Relaxed structures from a DFT study of a free-standing (100) film of 8 cation layers cut from tetragonal (P42/nmc) Hf0.5Zr0.5O2; indexed on a 3.6 × 3.6 × 5.2 Å cell, Hf and Zr in alternate planes, with 5 H2O taken up on each face per 37 Å² cell

They can include metastable forms, forms that only their symmetry keeps from distorting, and reference structures, such as a clean host or a free molecule. Many lattices were held, and may come from another functional. Learned potentials proposed many of the starting structures, and made any amorphous part.

A film (20 H, 8 Hf, 42 O and 8 Zr atoms), relaxed in r2SCAN+rVV10:
78
Lattice="5.1805 0 0 0 7.1601 0 0 0 35.3" pbc="T T F"
H 1.7 5.555 7.004
O 2.045 5.233 7.839
H 2.172 6.039 8.455
H 0.233 1.911 8.736
O 5.088 0.999 8.838
H 1.221 4.164 8.799
H 3.266 4.223 8.871
H 0.748 0.534 9.049
H 3.19 0.426 9.075
O 0.924 3.494 9.466
O 2.419 7.144 9.466
H 5.109 3.66 9.595
O 3.608 3.872 9.706
H 4.447 1.505 10.455
H 4.267 5.37 10.528
O 3.911 1.665 11.265
Zr 2.355 3.419 11.331
O 4.224 5.923 11.328
O 1.33 1.71 11.501
O 1.581 5.285 11.567
Hf 2.431 7.114 11.565
O 3.589 3.587 13.002
Hf 5.066 1.745 13.106
Zr 5.179 5.314 13.147
O 0.975 3.506 13.243
O 0.972 7.144 13.242
O 3.569 0.118 13.261
O 4.142 1.935 14.95
Hf 2.596 3.553 14.926
O 1.504 5.33 14.95
O 4.097 5.31 14.93
O 1.554 1.784 15.017
Zr 2.509 7.132 15.028
Zr 5.178 1.802 16.738
Hf 5.133 5.346 16.723
O 0.997 7.129 16.739
O 3.611 7.148 16.748
O 1.017 3.6 16.769
O 3.591 3.618 16.756
O 1.543 1.773 18.523
O 4.149 1.756 18.535
O 1.564 5.409 18.549
O 4.131 5.384 18.546
Hf 2.611 0.029 18.57
Zr 2.564 3.573 18.555
O 1.065 0.046 20.345
O 3.597 3.434 20.344
O 1.005 3.592 20.265
Zr 0.058 5.406 20.262
O 3.652 0.064 20.362
Hf 5.151 1.822 20.363
O 1.594 1.873 22.048
O 4.188 5.251 22.03
O 1.603 5.39 22.049
Zr 2.572 0.065 22.146
Hf 2.691 3.631 22.194
O 4.161 1.787 22.293
O 0.994 0.091 23.724
Hf 0.146 5.421 23.725
O 1.247 3.666 23.795
Zr 0.22 1.958 23.962
O 3.848 3.711 24.031
O 3.532 6.61 23.961
H 3.491 0.006 24.759
H 3.313 3.873 24.842
O 4.145 1.501 25.583
H 2.644 1.714 25.698
O 1.649 1.883 25.829
O 0.163 5.394 25.824
H 1.836 4.845 26.241
H 4.575 4.947 26.215
H 4.486 1.146 26.417
H 1.351 1.215 26.497
O 2.674 4.377 26.454
H 2.346 3.466 26.555
H 0.399 6.499 26.836
O 0.519 0.146 27.452
H 0.841 6.984 28.296

A film (20 H, 8 Hf, 42 O and 8 Zr atoms), relaxed in r2SCAN+rVV10:
78
Lattice="5.1805 0 0 0 7.1601 0 0 0 35.3" pbc="T T F"
H 1.712 5.551 7.01
O 2.06 5.228 7.843
H 2.187 6.034 8.46
H 0.247 1.909 8.741
O 5.1 0.997 8.843
H 1.237 4.162 8.805
H 3.28 4.221 8.876
H 3.2 0.424 9.079
H 0.759 0.531 9.055
O 0.939 3.492 9.472
O 2.432 7.139 9.471
H 5.124 3.658 9.601
O 3.622 3.87 9.712
H 4.461 1.502 10.456
H 4.282 5.366 10.535
O 3.925 1.662 11.268
Zr 2.37 3.415 11.337
O 4.24 5.92 11.334
O 1.346 1.705 11.503
O 1.598 5.282 11.573
Hf 2.446 7.11 11.57
O 3.609 3.585 13.005
Hf 5.082 1.741 13.105
O 0.995 3.499 13.248
Zr 0.018 5.308 13.151
O 0.989 7.141 13.248
O 3.585 0.117 13.265
Hf 2.619 3.549 14.933
O 4.119 5.308 14.935
O 1.583 1.779 15.029
O 4.171 1.933 14.953
O 1.526 5.326 14.952
Zr 2.533 7.127 15.034
Zr 0.025 1.797 16.742
Hf 5.16 5.342 16.727
O 1.025 7.123 16.747
O 1.046 3.597 16.772
O 3.62 3.613 16.76
O 3.639 7.147 16.752
O 1.571 1.771 18.526
O 4.177 1.754 18.54
O 4.157 5.382 18.547
Hf 2.634 0.024 18.572
Zr 2.59 3.569 18.557
O 1.59 5.402 18.557
O 1.082 0.041 20.346
O 3.626 3.438 20.346
O 1.034 3.586 20.278
Zr 0.078 5.398 20.267
O 3.67 0.061 20.365
Hf 5.172 1.817 20.371
O 4.199 5.255 22.034
Zr 2.589 0.057 22.148
O 1.613 1.866 22.054
O 1.615 5.387 22.053
Hf 2.702 3.627 22.19
O 4.18 1.783 22.293
O 1.007 0.086 23.729
Hf 0.156 5.418 23.731
O 1.257 3.663 23.794
Zr 0.234 1.953 23.964
O 3.857 3.706 24.029
O 3.544 6.608 23.968
H 3.501 0.002 24.767
H 3.321 3.866 24.839
O 4.16 1.5 25.588
H 2.66 1.712 25.699
O 1.664 1.878 25.829
O 0.168 5.388 25.83
H 1.84 4.839 26.244
H 4.578 4.945 26.221
H 4.502 1.149 26.424
H 1.366 1.208 26.495
O 2.68 4.373 26.455
H 2.355 3.462 26.558
H 0.414 6.494 26.84
O 0.541 0.141 27.454
H 0.885 6.979 28.29

A film (20 H, 8 Hf, 42 O and 8 Zr atoms), relaxed in r2SCAN+rVV10:
78
Lattice="5.1805 0 0 0 7.1601 0 0 0 36.1" pbc="T T F"
H 3.646 2.739 7.02
O 4.023 3.018 7.857
H 4.441 2.211 8.258
H 4.727 4.593 8.634
H 0.306 0.201 9.056
H 2.775 3.447 9.127
O 4.902 0.953 9.245
O 0.021 5.189 9.238
H 0.858 4.696 9.432
H 4.017 0.544 9.46
H 2.538 6.148 9.534
O 2.261 3.834 9.859
O 2.511 7.056 9.866
H 0.554 1.62 10.653
H 4.39 5.344 10.769
O 1.041 1.734 11.507
O 3.904 5.38 11.633
Hf 2.412 0.001 11.901
O 3.56 1.798 11.888
Zr 2.407 3.601 11.858
O 1.351 5.394 12.023
Hf 4.929 1.794 13.376
O 1.071 0.219 13.589
O 1.075 3.368 13.563
O 3.672 3.738 13.566
Zr 5.14 5.372 13.574
O 3.682 7.013 13.561
O 1.501 5.372 15.174
O 4.158 1.814 15.266
Zr 2.586 0.001 15.401
Hf 2.582 3.586 15.397
O 4.085 5.356 15.463
O 1.643 1.79 15.644
Zr 0.027 1.789 17.122
O 1.066 3.68 17.098
O 3.651 0.077 17.159
O 3.674 3.511 17.174
Hf 5.152 5.386 17.186
O 1.082 7.078 17.209
O 1.534 1.847 18.904
Zr 2.627 3.569 18.944
O 4.12 5.45 18.936
Hf 2.59 0.012 19.001
O 4.143 1.713 18.984
O 1.556 5.313 19.034
O 1.007 0.03 20.53
Hf 0.016 1.8 20.727
O 3.697 3.585 20.674
Zr 0.042 5.38 20.726
O 3.654 7.149 20.834
O 1.114 3.555 20.927
O 4.121 1.957 22.545
Hf 2.641 3.577 22.55
O 1.559 1.611 22.555
O 4.114 5.193 22.553
O 1.53 5.537 22.556
Zr 2.837 7.143 22.718
O 1.234 3.573 24.103
Zr 0.18 1.795 24.234
Hf 0.175 5.339 24.249
O 4.195 7.134 24.219
O 3.84 3.608 24.467
O 1.516 7.14 24.615
H 3.354 3.643 25.332
H 2.014 0.103 25.459
O 0.287 5.086 26.243
O 0.056 1.932 26.274
H 0.027 2.849 26.586
H 3.707 1.278 26.663
H 1.708 4.268 26.671
O 2.829 0.851 26.858
O 2.553 3.783 26.857
H 2.223 1.588 27.041
H 4.964 5.503 26.962
H 3.028 4.378 27.461
H 3.306 6.756 27.853
O 3.728 5.952 28.25
H 4.119 6.235 29.08

A film (20 H, 8 Hf, 42 O and 8 Zr atoms), relaxed in r2SCAN+rVV10:
78
Lattice="5.1805 0 0 0 7.1601 0 0 0 36" pbc="T T F"
H 3.606 2.727 7.004
O 3.981 3.008 7.841
H 4.407 2.204 8.239
H 4.691 4.585 8.609
H 0.281 0.19 9.02
H 2.726 3.43 9.11
O 4.881 0.942 9.218
O 5.166 5.181 9.212
H 3.996 0.53 9.437
H 0.822 4.686 9.408
H 2.528 6.133 9.513
O 2.208 3.816 9.839
O 2.509 7.042 9.844
H 0.521 1.583 10.629
H 4.362 5.309 10.748
O 1.005 1.691 11.486
O 3.877 5.335 11.613
Zr 2.375 3.596 11.838
O 3.528 1.804 11.864
Hf 2.382 7.157 11.878
O 1.321 5.403 11.995
Hf 4.899 1.783 13.352
O 1.026 3.369 13.504
Zr 5.111 5.363 13.547
O 3.653 7.007 13.519
O 1.049 0.209 13.594
O 3.637 3.726 13.566
O 4.141 1.776 15.248
O 1.471 5.343 15.163
Zr 2.552 0.006 15.383
Hf 2.576 3.594 15.387
O 4.059 5.391 15.437
O 1.626 1.819 15.607
Zr 0.016 1.796 17.091
O 3.65 3.524 17.132
Hf 5.146 5.373 17.148
O 1.052 7.083 17.103
O 3.641 0.079 17.167
O 1.058 3.669 17.152
O 1.549 1.772 18.884
O 4.141 5.375 18.915
Hf 2.621 0.018 18.96
O 4.159 1.817 18.957
Zr 2.605 3.576 18.964
O 1.577 5.403 18.992
O 1.093 0.031 20.745
O 3.688 0.015 20.717
Hf 0.037 1.794 20.693
O 1.062 3.562 20.676
Zr 0.06 5.374 20.693
O 3.662 3.605 20.751
O 1.671 1.814 22.46
O 4.212 1.81 22.542
O 1.642 5.355 22.453
O 4.206 5.401 22.544
Hf 2.721 3.588 22.605
Zr 2.689 7.154 22.561
O 1.237 0.001 24.167
Zr 0.256 1.794 24.202
O 1.257 3.586 24.162
Hf 0.24 5.363 24.212
O 3.869 3.633 24.403
O 3.868 7.124 24.455
H 3.323 0.13 25.257
H 3.386 3.709 25.28
O 0.359 5.174 26.21
O 0.142 1.907 26.253
H 0.19 2.817 26.58
H 1.812 4.352 26.605
H 1.69 1.206 26.703
O 2.628 0.892 26.754
H 3.171 1.694 26.815
O 2.683 3.902 26.757
H 5.068 5.642 26.92
H 3.164 4.522 27.331
H 3.293 6.871 27.726
O 3.777 6.114 28.144
H 4.087 6.426 28.996

A film (20 H, 8 Hf, 42 O and 8 Zr atoms), relaxed in r2SCAN+rVV10:
78
Lattice="5.1805 0 0 0 7.1601 0 0 0 36.3" pbc="T T F"
H 1.391 2.496 7.011
O 0.991 2.819 7.821
H 0.537 2.036 8.231
H 0.2 4.468 8.402
H 4.621 0.02 8.914
O 4.887 5.068 8.985
H 2.245 3.3 9.065
O 5.172 0.774 9.18
H 4.075 4.538 9.215
H 0.85 0.33 9.45
H 2.304 5.9 9.653
O 2.806 3.669 9.774
O 2.215 6.809 9.969
H 4.436 1.417 10.638
H 0.402 4.797 10.583
O 3.956 1.552 11.492
O 0.734 4.55 11.478
Zr 2.52 3.437 11.764
Hf 2.565 0.026 11.918
O 1.389 1.752 11.972
O 3.426 5.337 12.047
O 1.059 6.786 13.228
O 3.821 3.19 13.424
Zr 4.997 5.179 13.369
Hf 0.084 1.662 13.564
O 3.777 0.148 13.703
O 1.243 3.657 13.751
O 1.468 1.505 15.082
O 4.05 5.073 15.211
Hf 2.622 3.486 15.316
Zr 2.766 7.104 15.534
O 4.017 1.926 15.614
O 1.562 5.44 15.634
O 1.39 3.312 17.002
O 4.176 6.951 17.008
Hf 0.147 5.271 17.074
Zr 5.176 1.747 17.318
O 1.511 0.224 17.407
O 3.981 3.755 17.443
O 3.783 1.624 18.853
O 1.073 5.153 18.892
Zr 2.591 3.631 18.982
Hf 2.44 0.108 19.224
O 1.195 2.066 19.297
O 3.588 5.586 19.293
O 3.753 3.451 20.684
O 1.026 7.097 20.666
Zr 5.002 5.434 20.763
Hf 5.148 1.892 20.985
O 3.719 0.307 21.087
O 1.122 3.874 21.216
O 1.348 1.722 22.548
O 3.995 5.23 22.595
Hf 2.506 3.717 22.735
Zr 2.775 0.199 22.93
O 3.95 2.189 22.876
O 1.534 5.752 23.073
O 4.346 0.042 24.251
O 1.201 3.626 24.327
Hf 0.026 5.352 24.381
Zr 0.07 1.941 24.536
O 1.857 0.83 24.821
O 3.816 3.826 24.807
H 2.189 0.582 25.716
H 3.335 3.962 25.662
O 0.376 5.73 26.329
O 4.964 1.708 26.526
H 0.288 6.64 26.646
H 1.741 5.049 26.849
H 3.693 0.841 27.087
O 2.6 4.605 27.12
H 0.343 2.079 27.235
O 2.881 0.312 27.316
H 3.15 5.358 27.386
H 2.388 0.911 27.9
H 2.05 3.344 28.07
O 1.596 2.562 28.481
H 1.193 2.887 29.289

A film (20 H, 8 Hf, 42 O and 8 Zr atoms), relaxed in r2SCAN+rVV10:
78
Lattice="5.1805 0 0 0 7.1601 0 0 0 36.1" pbc="T T F"
H 3.607 0.886 7.022
O 3.982 0.607 7.86
H 4.426 1.405 8.246
H 4.708 6.197 8.626
H 0.361 3.399 9.028
H 2.73 0.181 9.149
O 4.936 2.665 9.219
O 0.003 5.601 9.228
H 4.061 3.099 9.421
H 0.841 6.097 9.427
H 2.564 4.659 9.514
O 2.551 3.742 9.825
O 2.222 6.933 9.871
H 0.558 1.969 10.638
H 4.39 5.505 10.746
O 1.04 1.863 11.493
O 3.909 5.487 11.616
O 3.564 1.755 11.872
Zr 2.417 3.592 11.867
Hf 2.419 7.149 11.861
O 1.354 5.348 12.015
Hf 4.933 1.798 13.364
O 1.076 0.228 13.503
O 3.694 3.751 13.508
O 1.101 3.36 13.628
Zr 5.143 5.383 13.564
O 3.689 7.021 13.586
O 4.139 1.862 15.245
O 1.489 5.405 15.153
Zr 2.591 0.001 15.388
Hf 2.567 3.579 15.379
O 4.069 5.306 15.456
O 1.625 1.76 15.644
O 1.076 3.686 17.049
O 3.668 0.079 17.124
Zr 0.018 1.787 17.115
O 3.678 3.487 17.183
Hf 5.145 5.381 17.174
O 1.089 7.064 17.233
O 1.508 1.855 18.881
Zr 2.619 3.562 18.932
O 4.097 5.461 18.915
Hf 2.576 0.003 18.981
O 4.117 1.678 18.983
O 1.531 5.287 19.034
O 1.004 0.026 20.5
Hf 0.005 1.788 20.718
O 3.7 3.585 20.653
Zr 0.028 5.373 20.717
O 3.649 7.121 20.832
O 1.108 3.538 20.93
O 1.536 1.589 22.547
O 4.099 1.947 22.528
Hf 2.626 3.564 22.535
O 1.504 5.535 22.536
O 4.091 5.174 22.551
Zr 2.824 7.129 22.708
O 1.225 3.564 24.086
Zr 0.164 1.784 24.223
Hf 0.161 5.326 24.239
O 4.186 7.125 24.206
O 3.832 3.582 24.461
O 1.506 7.121 24.608
H 3.346 3.62 25.326
H 2.001 0.083 25.453
O 0.271 5.069 26.232
O 0.056 1.917 26.264
H 0.023 2.834 26.576
H 3.704 1.261 26.658
H 1.696 4.253 26.663
O 2.825 0.836 26.855
O 2.539 3.768 26.852
H 2.22 1.575 27.033
H 4.951 5.486 26.953
H 3.013 4.363 27.456
H 3.296 6.741 27.85
O 3.716 5.935 28.246
H 4.104 6.213 29.078

A film (20 H, 8 Hf, 42 O and 8 Zr atoms), relaxed in r2SCAN+rVV10:
78
Lattice="5.1805 0 0 0 7.1601 0 0 0 36.1" pbc="T T F"
H 3.643 2.765 7.017
O 4.021 3.042 7.854
H 4.434 2.233 8.255
H 4.727 4.615 8.628
H 0.291 0.22 9.054
H 2.773 3.47 9.124
O 4.888 0.974 9.24
O 0.02 5.212 9.232
H 0.855 4.718 9.43
H 4.002 0.568 9.457
H 2.524 6.172 9.528
O 2.259 3.853 9.857
O 2.494 7.078 9.864
H 0.554 1.643 10.648
H 4.381 5.372 10.759
O 1.039 1.756 11.502
O 3.896 5.411 11.623
Hf 2.414 0.013 11.9
O 3.557 1.808 11.89
Zr 2.408 3.616 11.855
O 1.345 5.403 12.026
Hf 4.93 1.81 13.373
O 1.079 0.241 13.583
O 1.09 3.37 13.574
O 3.681 3.762 13.553
Zr 5.141 5.385 13.575
O 3.689 7.021 13.566
O 1.49 5.389 15.154
O 4.138 1.844 15.251
Zr 2.583 0.013 15.397
Hf 2.579 3.589 15.395
O 4.061 5.353 15.474
O 1.622 1.792 15.66
O 3.673 0.122 17.142
Zr 0.024 1.794 17.127
O 1.087 3.709 17.083
O 3.689 3.49 17.183
Hf 5.148 5.392 17.178
O 1.107 7.061 17.223
O 1.513 1.86 18.857
Zr 2.622 3.571 18.943
O 4.097 5.476 18.904
Hf 2.585 0.01 18.994
O 4.106 1.704 19.016
O 1.53 5.301 19.08
O 1.019 0.064 20.517
Hf 0.001 1.797 20.731
O 3.712 3.647 20.666
Zr 0.04 5.383 20.728
O 3.663 7.086 20.844
O 1.126 3.513 20.938
O 4.093 1.947 22.504
Hf 2.626 3.566 22.548
O 1.491 5.543 22.48
O 1.535 1.595 22.635
O 4.075 5.174 22.607
Zr 2.824 7.138 22.72
O 1.232 3.618 24.104
O 4.193 0.017 24.217
Hf 0.16 5.348 24.232
Zr 0.166 1.805 24.263
O 3.834 3.487 24.48
O 1.522 7.017 24.618
H 3.349 3.47 25.346
H 2.014 6.912 25.471
O 0.342 2.012 26.261
O 5.177 5.217 26.26
H 5.156 4.307 26.587
H 1.722 2.876 26.696
H 3.705 5.864 26.667
O 2.561 3.367 26.891
O 2.823 6.285 26.885
H 5.004 1.619 26.986
H 2.24 5.536 27.089
H 3.034 2.768 27.492
H 3.316 0.386 27.853
O 3.751 1.186 28.248
H 4.128 0.901 29.083
